Within r2SCAN-D4/SMD//B3LYP-D4, the aqueous cleavage of the Si-N bond of SiF3-NHSiH3 (a cluster model of silicon nitride) by OH⁻ with N(CH3)4⁺ (3 further explicit waters, etchant at 1 mol/L, its parts already together, associative path) (remark: this method missed its lab check) is found to have a G(reactant complex) − G(separated reactants) at 25 °C of 1.7 kJ mol⁻¹, a Gibbs free energy of the first transition state (Si-O bond formation and H transfer) relative to the separated reactants at 25 °C of 14.9 kJ mol⁻¹, a Gibbs energy change from the separated reactants to the first intermediate (adduct) at 25 °C of -75.3 kJ mol⁻¹, a Gibbs free energy of the second transition state (H transfer) relative to the separated reactants at 25 °C of -27.8 kJ mol⁻¹, a second-intermediate free energy referenced to the free reactants (adduct, 25 °C) of -30.1 kJ mol⁻¹ and a ΔG(separated reactants → adduct IM3) at 25 °C of -39.6 kJ mol⁻¹.
the aqueous cleavage of the Si-O bond of Si(OH)-O at a corner of the prism Si6O9, on the edge between its two triangles, whose other corners bear H (a cluster model of SiO2) by H3PO4 (extra explicit waters: 3, etchant: 1 M, mechanism: associative) was studied in LC-ωPBE-D3(BJ)/SMD//B3LYP-D4 (remark: this method missed its lab check), where its G(reactant complex) − G(separated reactants) at 25 °C equals 14.4 kJ mol⁻¹, its Gibbs free energy of the first transition state (Si-O bond formation) relative to the separated reactants at 25 °C equals 53.9 kJ mol⁻¹, its ΔG(INT) vs. separated reactants (adduct, 25 °C) equals 40.7 kJ mol⁻¹, its free energy at 25 °C of the transition state TS2 for Si–O cleavage with 2-fold H transfer relative to the reactants at infinite separation equals 82.3 kJ mol⁻¹ and its Gibbs free energy change from the separated reactants to the product complex at 25 °C equals 23.1 kJ mol⁻¹.